Crystal & Case & Method & Remark & Result \\
\hline
RuH(PF₃)₂* fragmentation step giving RuH(PF₃)* + PF₃* on a RuAl(110) slab with an Al/Ru mixed termination & - & rev-vdW-DF2 & this method missed its lab check & intrinsic activation energy of the surface step, from the adsorbed reactant 0.31 eV \\
the reaction SiCl2CH2CHCH2* → SiClCH2CHCH2* + Cl* on Ni/Si-terminated NiSi(010) (axes b < a < c) & - & r²SCAN+rVV10//rev-vdW-DF2 & the same calculation in rev-vdW-DF2 missed its lab check & intrinsic activation energy of the surface step, from the adsorbed reactant 0.37 eV \\
reaction Cu(iPr-amd)* → Cu(CH3CH(CH3)NC(CH3)NC(CH3)CH3)* + H* on Al/Cu-terminated θ-CuAl2(101) & iPr-amd: N,N'-diisopropylacetamidinate & RPBE//rev-vdW-DF2 & - & intrinsic activation energy of the surface step, from the adsorbed reactant 1.47 eV; transition-state energy relative to the gas-phase reactant -1.19 eV \\
Ta(CH₃)NCl₂* → TaNCl₂* + CH₃* on the N-terminated ε-TaN(10-11) surface & - & rev-vdW-DF2 & this method missed its lab check; an earlier saddle may be higher & intrinsic activation energy of the surface step, from the adsorbed reactant 0.49 eV \\
bond scission of adsorbed CH₃CNCH(CH₂)CH₂ that gives CH₂CH(CH₂)N* and CH₃C* on the Al-terminated (100) surface of NiAl & - & r²SCAN+rVV10//rev-vdW-DF2 & the same calculation in rev-vdW-DF2 missed its lab check & intrinsic activation energy of the surface step, from the adsorbed reactant 0.67 eV \\
elementary reaction cyclo[CCCHCHCHCH]_ads → cyclo[CCCCHCHCH]_ads + H_ads over Si/Ti-terminated C54-type TiSi₂(131) (axis setting a < b < c) & - & rev-vdW-DF2 & this method missed its lab check & intrinsic activation energy of the surface step, from the adsorbed reactant 1.26 eV \\
reaction Ru(acac)3* → Ru(CH₃C(O)CHC(CH₂)O)(acac)2* + H* on Ru(10-15) precovered with 10.6 B per nm² & 1.69 nm² cell, acac: acetylacetonate & RPBE//rev-vdW-DF2 & the surface itself rearranges; the program warned about an electronic state; the search may have missed a lower arrangement of the layer & intrinsic activation energy of the surface step, from the adsorbed reactant 0.39 eV \\
step AlCl* → Al* + Cl* on the Al/Rh-terminated RhAl(110) surface with an O precoverage of 8.9 nm⁻² & 1.01 nm² cell & RPBE//rev-vdW-DF2 & the surface itself rearranges; the layer rearranges into a higher form than its reference, and a lower one may exist; the saddle has no imaginary mode on a rigid slab; may include a further rebuilding of the surface & intrinsic activation energy of the surface step, from the adsorbed reactant 1.74 eV \\